Computed values

1. InGaZnO4 in a low-density amorphous state at 5.53 g/cm³, O atom (bonded to 3 Ga; 2.50 Å from the defect) at an O vacancy with one H 4.3 Å away (charge +1; as H on metal; the missing O was bonded to 3 Ga and 1 Zn; the metals nearest to the vacant site are Ga at 2.1 Å, Zn at 2.2 Å, Ga at 2.4 Å, Ga at 2.5 Å and Ga at 3.1 Å): HSE06 on r2SCAN geometries (remark: such values missed their lab check; a learned potential made the glass; the structure isn't a minimum in HSE06) ¹⁷O quadrupolar coupling constant C_Q 5.80 MHz
2. an N vacancy near the interface of Si3N4 on Si(111), 2.4 Å into the amorphous Si3N4 from interface 1, at a site bonded to 3 Si: TASK (remark: one site in one model; the defect moves or rebonds away from this site; the same calculation in HSE06 missed its lab check) (+1/-1) charge transition level above the Si VBM 0.85 eV
3. (100) surface of silicon, initially bare with p(2×2) buckled dimers, after addition of 13.5 fluorine atoms per square nanometer, one impact of a neutral 5 eV H atom, incident along the normal, aimed at a point 0.1 Å from the highest Si atom, on a line that passes 1.30 Å from F 0.8 Å above the top and 1.50 Å from F 0.6 Å above the top, slab at 0 K, depths below the host's highest atom, negative above it: r2SCAN molecular dynamics (remark: one trajectory, not a mean) ΔE_pot at 0.3 fs -0.02 eV, ΔE_pot at 2.3 fs 0.01 eV, ΔE_pot at 4.4 fs 0.28 eV, ΔE_pot at 6.8 fs 1.69 eV, ΔE_pot at 8.9 fs 4.17 eV, ΔE_pot at 10.5 fs 0.88 eV
4. reaction of Sn(CH3)2Cl2 with HCl to form Sn(CH3)Cl3 and CH4 in the gas phase: ωB97M-V//ωB97X-D3(BJ) (remark: this method missed its lab check on activation energies) activation enthalpy ΔH‡ at 298 K for the singlet pathway from isolated reactants 116.8 kJ/mol
5. MgO (Fm-3m), B on Mg's site next to N on O's site, charge -1, spin 1/2, about Cs symmetry: hybrid DFT (HSE06) (remark: this charge is never the stable one) net spin magnetization summed over all B sites 0.67 electrons, net spin magnetization summed over all Mg sites 0.04 electrons, net spin magnetization summed over all N sites 0.05 electrons, net spin magnetization summed over all O sites 0.24 electrons
6. a free-standing (011) film of 4 cation layers cut from polar orthorhombic (Pca21) ZrO2, polar axis c, with 3 H2O taken up on each face and 1 × (H⁺ taken off on the positive face and H⁺ added on the negative face) per 38 Å² cell: r2SCAN+rVV10 (remark: not checked against measurements; some molecules are loosely bound and turn easily; sensitive to the arrangement of H; the k-mesh can miss a band edge) Eea relative to the bulk conduction-band edge (positively polarised face) 1.79 eV
7. a single W adatom on bare AlN(10-10): HSE06//r2SCAN+rVV10 (remark: the same calculation in r2SCAN+rVV10 missed its lab check on barriers; assumes that the spin changes freely along the path) second-lowest directional hopping barrier for surface diffusion 1.950 eV
8. α-cristobalite SiO2(101) with 4.9 Q³ silanols/nm², C atom (in a molecule with no bond to the surface; bonded to 3 H and Ga) of intact adsorbed GaMe, coverage 0.61 per nm²: r2SCAN ΔSCF on r2SCAN+rVV10 geometries (remark: not checked against measurements; at best metastable, as a reacted form is lower) core-level C 1s binding-energy shift (relative to C bonded to 3 H and Ga in gaseous GaMe) -0.69 eV, initial-state part of the C 1s shift (relative to C bonded to 3 H and Ga in gaseous GaMe) 0.11 eV, final-state (screening) part of the C 1s shift (relative to C bonded to 3 H and Ga in gaseous GaMe) -0.80 eV